ZrIrCoAl (F-43m), (001) plane strained biaxially by +2.4% by DFT-HSE06 => average volume per atom 15.6 Å3/atom
RbAsTe2 (R3m) by DFT-PBEsol => density 5.258 g/cm^3, avg. NN distance rNN 3.080 Å, length of lattice vector a 4.241 Å, unit cell dimension c 25.28 Å, average Rb-site bond length (6 nearest neighbors) 3.611 Å
Nb3S3SeTe2 (Cm) by HSE06+D3(BJ) => D(E) averaged from about 0.2 eV below to about 0.2 eV above EF 0.648 states/eV per atom
AgC2N3 (Cmcm) by MACE-MPA-0+D3(BJ) (machine-learned potential) (remark: doubtful: it relaxed to a cell whose proportions differ from the given one's by over 8%; without LO-TO splitting) => highest-frequency Γ mode without LO–TO splitting 2345 cm^-1